compound	system	method	remark	result
CH3Br(ads) on TiSi(210) (Si-term., b < c < a)	-	rev-vdW-DF2	-	shortest Br-Ti distance (adsorbate Br, surface Ti) 2.68 Å; C–H bond length in the adsorbate 1.09 Å; C–Br bond length in the adsorbate 1.99 Å
TiBr4 adsorbed on the hydroxylated anatase TiO2 (001) surface (4.7 terminal OH nm⁻²)	molecular adsorption, coverage 0.78 nm⁻²	r2SCAN+rVV10	the real surface's reconstruction is left out	shortest adsorbate–surface Br–Ti distance 2.75 Å; shortest adsorbate–surface Ti–O distance 1.83 Å; shortest O-H···Br hydrogen bond length, from surface H to acceptor Br 2.49 Å; largest adsorption-induced change in Br-Ti bond length 0.206 Å